DFT results

1. monoclinic HfO₂ [P2₁/c, monoclinic], substitutional C impurity at the O site next to a substitutional Ti impurity at the Hf site, charge +4, at a 3-fold site of O, C1 symmetry, local vibrational mode: the 2nd highest of 3, mainly a stretch of O-C: r2SCAN (remark: its lab check passed, but had no case like this) harmonic vibrational frequency shift on substituting ¹³C for the defect's ¹²C -30.2 cm-1, ¹⁶O → ¹⁸O isotope shift of the harmonic frequency for an O atom 1.34 Å from the defect C atom -17.1 cm-1
2. diamond cubic Si [Fd-3m], C on Si's site next to interstitial N, charge +1, Cs symmetry, local vibrational mode: the 3rd highest of 5, mainly a stretch of Si-C: r2SCAN harmonic wavenumber shift Δν for ¹⁵N-for-¹⁴N substitution at the defect's nitrogen atom -1.3 cm-1, harmonic vibrational frequency shift on substituting ¹³C for the defect's ¹²C -21.3 cm-1, change in harmonic wavenumber when one silicon-28 atom 1.69 Å from the defect's nitrogen is replaced by silicon-30 -4.2 cm-1